crystal	case	theory	remark	result
the reaction H2O2* → OOH* + H* on Ir(111) precovered with 2.9 CH2CHCH2 per nm²	1.03 nm² cell	optB88-vdW//rev-vdW-DF2	the same calculation in rev-vdW-DF2 missed its lab check on clean surfaces' barriers; any barrier to entering the layer is left out	apparent activation energy relative to the gas-phase reactant -0.05 eV
the reaction Rh(acac)(cod)* → Rh(cod)* + acac* on Rh(111) precovered with 23.5 B per nm²	1.57 nm² cell, acac: acetylacetonate, cod: 1,5-cyclooctadiene	r2SCAN+rVV10//rev-vdW-DF2	the same calculation in rev-vdW-DF2 missed its lab check on clean surfaces' barriers; the layer has a lower arrangement that the search missed; the barrier may be far too high, as the path may not begin at the reactant's lowest pose; the saddle has no imaginary mode on a rigid slab; the surface itself rearranges; the search may have missed a lower arrangement of the layer; DFT didn't follow the whole path; the saddle is mainly another motion than the bond's breaking; the slab's lower magnetic state isn't used	apparent activation energy relative to the gas-phase reactant -2.22 eV
reaction Ru(C2H5)Cp(CO)2* → Ru(cyclo[CCHCHCHCH])(C2H5)(CO)2* + H* on Ru(0001) precovered with 3.1 C2H5 per nm²	1.59 nm² cell	RPBE//rev-vdW-DF2	any barrier to entering the layer is left out	apparent activation energy relative to the gas-phase reactant 1.13 eV
reaction H2O* → OH* + H* on Si-terminated IrSi(011) (axes b < a < c) precovered with 15.3 Si per nm²	1.57 nm² cell	r2SCAN+rVV10//rev-vdW-DF2	the same calculation in rev-vdW-DF2 missed its lab check on clean surfaces' barriers; the layer is metastable	apparent activation energy relative to the gas-phase reactant -0.46 eV; ΔETS relative to the clean surface (gas-phase reference for both) 0.25 eV
reaction CH3OH* → CH3O* + H* on Mo(110) with 1.1 toluene per nm² preadsorbed	1.75 nm² cell	RPBE//rev-vdW-DF2	any barrier to entering the layer is left out	apparent activation energy relative to the gas-phase reactant 0.25 eV
SiH2I2(ads) → SiH2I(ads) + I(ads) on tetragonal MoSi2(112) (Si termination, I precoverage 5.6 nm⁻²)	1.24 nm² cell	RPBE//rev-vdW-DF2	the barrier may be far too high, as the path may not begin at the reactant's lowest pose; the surface itself rearranges; the layer rearranges into a higher form than its reference, and a lower one may exist; the search may have missed a lower arrangement of the layer	apparent activation energy relative to the gas-phase reactant 2.70 eV
reaction Ti(N(CH3)2)4* → Ti(N(CH3)2)3* + N(CH3)2* on Si-terminated C54-TiSi2(111) precovered with 7.7 CH3 per nm²	1.82 nm² cell	RPBE//rev-vdW-DF2	the barrier may be too high, as the path starts above the reactants' lowest state; the surface itself rearranges; the layer rearranges into a higher form than its reference, and a lower one may exist	apparent activation energy relative to the gas-phase reactant 4.13 eV
dissociation of adsorbed SiCl4 into SiCl3* and Cl* on Si-terminated CoSi2(111) bearing 1.3 ⁱPr-amd per nm²	1.49 nm² cell, iPr-amd: N,N'-diisopropylacetamidinate	RPBE//rev-vdW-DF2	the saddle is mainly another motion than the bond's breaking	apparent activation energy relative to the gas-phase reactant 2.46 eV
the reaction SiI3N(C(CH3)(NCH(CH3)2))(CH(CH3)2)* → iPr-amd* + SiI3* on Ni/Si-terminated NiSi(010) (axes b < a < c)	iPr-amd: N,N'-diisopropylacetamidinate	optB88-vdW//rev-vdW-DF2	the same calculation in rev-vdW-DF2 missed its lab check; the surface itself rearranges; a lower path, on which other bonds change too, may exist; only an estimate, as no saddle converged; further bonds break past the saddle	apparent activation energy relative to the gas-phase reactant -0.34 eV
reaction SiCl2F2* → SiClF2* + Cl* on Si-terminated ZrSi2(021) (axes c < a < b)	-	RPBE//rev-vdW-DF2	DFT didn't follow the whole path	apparent activation energy relative to the gas-phase reactant 0.76 eV
reaction Si3H8* → SiH3SiHSiH3* + H* on Ru/Si-terminated CsCl-type RuSi(110) with 2.1 trimethylenemethane (tmm) per nm² preadsorbed	0.97 nm² cell, tmm: trimethylenemethane	r2SCAN+rVV10//rev-vdW-DF2	the same calculation in rev-vdW-DF2 missed its lab check on clean surfaces' barriers; the barrier may be far too high, as the path may not begin at the reactant's lowest pose	apparent activation energy relative to the gas-phase reactant -2.44 eV
the reaction SiH3Cl* → SiH3* + Cl* on Co/Si-terminated CoSi(100) precovered with 0.6 iPr-dad per nm²	1.56 nm² cell, iPr-dad: 1,4-diisopropyl-1,4-diazabutadiene	r2SCAN+rVV10//rev-vdW-DF2	the same calculation in rev-vdW-DF2 missed its lab check on clean surfaces' barriers; the slab's lower magnetic state isn't used	apparent activation energy relative to the gas-phase reactant -1.62 eV